Calculated properties

| crystal | symmetry | theory | result |
|---|---|---|---|
| Tl3At2Br | #71 | r2SCAN+rVV10 | Tl 6s electron count per atom (filled states) 2.0; Tl 6s-band center vs. VBM (occupied states) -4.43 eV; Tl 6p electron count per atom (filled states) 0.9; At 6p electron count per atom (filled states) 5.1; At 6p-band center vs. VBM (occupied states) -1.59 eV; Br 4p electron count per atom (filled states) 5.4 |
| Ru3S8 | R-3 | r2SCAN meta-GGA | Ru 4d electron count per atom (filled states) 7.0; occupied Ru 4d band center relative to the Fermi level -2.55 eV; S 3p electron count per atom (filled states) 4.2; occupied S 3p band center relative to the Fermi level -4.52 eV |